At the HISS level, oxygen vacancy (V_O) close to the interface between amorphous HfO2 and amorphous InGa3Zn2O8 (at a depth of 0.1 Å in amorphous HfO2 from interface 2, with 2 Hf, 1 In and 1 Zn nearest neighbors) (remark: one site in one model; a metastable level in HSE06; not converged with the cell's size; the same calculation in HSE06 missed its lab check) shows a (+1/0) charge transition level above the VBM of amorphous InGa3Zn2O8 of 3.24 eV.

According to HISS, an O vacancy near the interface of amorphous Al2O3 on amorphous InGa3Zn2O8 (0.8 Å into the amorphous InGa3Zn2O8 from interface 2) (remark: one site in one model; one charge is only metastable; the glass itself may hold the carrier; a lower structure may be missing; the same calculation in HSE06 missed its lab check) has a (+2/0) charge transition level above the VBM of amorphous InGa3Zn2O8 of 4.48 eV.